{"formula": "Ag2F7Ti", "sg": "C2/c", "xc": "r²SCAN", "average Bader volume of Ag [Å^3]": 17.0, "average Bader volume of Ti [Å^3]": 6.8, "average Bader volume of F [Å^3]": 12.5}
{"formula": "B6Dy2Re", "sg": "Pbam", "xc": "r²SCAN", "R at λ = 450 nm [%]": 41, "R at λ = 550 nm [%]": 42, "R at λ = 633 nm [%]": 40, "R at λ = 650 nm [%]": 40}
{"formula": "FeLa5O16Re3", "sg": "P-1", "xc": "r2SCAN + SOC", "magnetic anisotropy constant K [MJ/m³]": 1.52, "magnetocrystalline anisotropy (MCA) [meV per magnetic atom]": 1.5, "μ₀M_spin [T]": 0.07}
{"formula": "In3SiY2", "sg": "Pmm2", "xc": "r²SCAN", "n(Si 3p) per atom summed over filled states": 3.0, "occupied Si 3p band center relative to the Fermi level [eV]": -3.21}
{"formula": "AgAl2Cu2", "sg": "P4/mbm", "xc": "r²SCAN", "R at λ = 450 nm [%]": 74, "R at λ = 550 nm [%]": 73, "R at λ = 633 nm [%]": 74, "R at λ = 650 nm [%]": 73}
{"formula": "Au6HfMg5", "sg": "Immm", "xc": "r²SCAN", "d_NN(Mg–Au) [angstrom]": 2.82, "d_NN(Hf–Au) [angstrom]": 2.83}
{"formula": "Al5AuNi4", "sg": "P4/mmm", "xc": "r²SCAN", "remark": "metallic, and in good metals electrons carry most of the heat", "ratio of bulk to shear moduli (K/G)": 2.44, "longitudinal sound velocity v_L [km s⁻¹]": 5.91, "v_t [km s⁻¹]": 3.04, "average sound velocity [km s⁻¹]": 3.41, "θ_Debye [K]": 436, "theoretical minimum κ_L [W m⁻¹ K⁻¹]": 1.2}
{"formula": "BaGaIn", "sg": "P4/nmm", "xc": "r²SCAN", "Re ε_r at 633 nm wavelength": -3.1, "dielectric loss factor ε″ at 633 nm wavelength": 33}
{"formula": "CuAu-ordered GaSb0.5As0.5", "sg": "P-4m2", "xc": "r2SCAN+rVV10", "main component V_zz of the EFG tensor at Ga [×10²¹ V/m²]": -1.10, "asymmetry parameter η of the Ga EFG tensor": 0.43, "magnitude of e²qQ/h at the Ga site [MHz]": 4.55, "highest NQR transition frequency for Ga [MHz]": 2.34, "main component V_zz of the EFG tensor at Sb [×10²¹ V/m²]": 3.07, "asymmetry parameter η of the Sb EFG tensor": 0.00}
{"formula": "Ba2Zn4SnSi3", "sg": "P4mm", "xc": "r²SCAN", "imaginary part of the dielectric constant due to interband transitions at 3 eV": 19, "imaginary part of the dielectric constant due to interband transitions at 5 eV": 6.3}
{"formula": "BaPd3Ga2", "sg": "P6/mmm", "xc": "r²SCAN", "modulus of elasticity in shear [GPa]": 43.2, "elastic modulus [GPa]": 114, "Poisson ratio (ν)": 0.31, "crystallographic density D_x [g/cc]": 8.56, "incompressibility K [GPa]": 100, "universal anisotropy": 0.06}
{"formula": "HfGa2Al", "sg": "I4/mmm", "xc": "r²SCAN", "g(E_F) [per eV per atom]": 0.26}
{"formula": "AlF5Fe", "sg": "Immm", "xc": "HSE06", "computed bandgap energy [eV]": 4.6}
{"formula": "CdZn4Te4Se", "sg": "Imm2", "xc": "r2SCAN+rVV10", "d_NN(Zn–Se) [angstrom]": 2.45, "d_NN(Zn–Te) [angstrom]": 2.63, "d_NN(Cd–Se) [angstrom]": 2.65}
{"formula": "AlCaSr", "sg": "C2/m", "xc": "r²SCAN", "n(Al 3p) per atom summed over filled states": 3.1, "occupied Al 3p band center relative to the Fermi level [eV]": -1.45}
{"formula": "Cs3Sc2ZrTe6", "sg": "C2/m", "xc": "r2SCAN+rVV10", "volume per atom [Å³/atom]": 35}